We ran hybrid DFT (HSE06) on a (010)-oriented surface of La2AlSi (space group No. 38) (4.5-Å-thick slab) (remark: doubtful) and found that its average DOS within approximately ±0.2 eV of the Fermi level is 0.955 states/eV per atom.
We ran r²SCAN+rVV10 on Fe_Si in stannite Cu2ZnSiTe4 (1 out of 4) and found that its energy of substitution is 0.44 eV.
When ScRh2NiB (space group No. 123) is calculated with r²SCAN-L, the average DOS within approximately ±0.4 eV of the Fermi level is 0.164 states/eV per atom.
When AgAu3Al2 (space group No. 38) is calculated with DFT (r2SCAN), the calculated band-gap energy is 0.00 eV.
When Na substituting for Sn in δ-AuSn (space group P63/mmc) (1 in 16) is calculated with DFT (r2SCAN) (remark: doubtful), the energy of substitution is -0.44 eV.
When a neutral Ir-on-Ga antisite in IrCoGa2 (space group Fm-3m) (32-atom cell) is calculated with DFT (r2SCAN), the average DOS within approximately ±0.4 eV of the Fermi level is 0.424 states/eV per atom, the spin polarization around the Fermi energy is 2.08 % and the largest local magnetic moment (spin contribution) is 1.456 μ_B.
We ran DFT (r2SCAN) on SrMgZn2F8 (space group No. 65) and found that its cell volume per atom is 13.0 Å3/atom.
We ran rVV10 on the (11-20) surface of MgSn2As2 (space group R-3m) (6.1 Å film) and found that its surface energy is 0.65 J m-2.
When Co2AgCu (space group No. 139) is calculated with DFT-PBEsol (remark: without LO-TO splitting), the top zone-centre optical mode is 255 cm-1.
We ran hybrid DFT (HSE06) on MgCd2S3 (space group No. 156) and found that its calculated largest gap near E_F is 2.543 eV and its calculated energy gap between occupied and unoccupied states is 2.543 eV.
When Pb_Ga (site 4 of 4) in ordered GaSe0.25S0.75 (space group No. 187) (1 out of 24) is calculated with r²SCAN+D3(BJ), the M_tot per cell is 1 μ_B and the largest local magnetic moment (spin contribution) is 0.132 μ_B.
When Na substituting for Ti in B2 TiRu (space group Pm-3m) (1 in 16) is calculated with DFT-PBEsol, the average DOS within approximately ±0.4 eV of the Fermi level is 0.325 states/eV per atom.